compound & case & functional & remark & ΔE_ads for the molecularly adsorbed state (negative = stable) [eV] \\
\hline
bare W(110) & (cyclopentadienyl)tris(dimethylamido)hafnium adsorbed on a full inhibitor layer of octylphosphonic acid (bound by OctPO3H2 → PC8H18O3* + ½ H2; 5.4 per nm²), less one molecule per cell,, 1.48 nm² cell & rev-vdW-DF2//r²SCAN+rVV10 & not checked against measurements; the reference layer relaxed to a lower form & -0.62 \\
amorphous SiO2 with 4.1 OH/nm² & bis(ethylbenzene)molybdenum adsorbed on a full inhibitor layer of (dimethylamino)trimethylsilane (bound by SiMe3(NMe2) + H* → SiC3H9* + C2H7N; 2.8 per nm²), less one molecule per cell,, simulation cell cross-section 1.45 nm² & ωB97M-V//r²SCAN+rVV10 & not checked against measurements; one patch of a glass that a learned potential made; the slab has a lower form & -0.99 \\
bare Ru(0001) surface & (2,4-dimethylpentadienyl)(ethylcyclopentadienyl)ruthenium adsorbed on a full inhibitor layer of butanethiol (bound by BuSH → C4H9S* + ½ H2; 5.7 per nm²), simulation cell cross-section 1.57 nm² & rev-vdW-DF2//r²SCAN+rVV10 & not checked against measurements & -0.44 \\
a-Si3N4 with 4.3 NH2/nm² and 4.3 NH/nm² & (cyclopentadienyl)tris(dimethylamido)hafnium adsorbed on a full inhibitor layer of CF3COOH (bound by CF3COOH + NH2* → C2O2F3* + NH3; 3.4 per nm²), simulation cell cross-section 1.16 nm² & rev-vdW-DF2//r²SCAN+rVV10 & not checked against measurements; one patch of a glass that a learned potential made; the slab has a lower form & -0.58 \\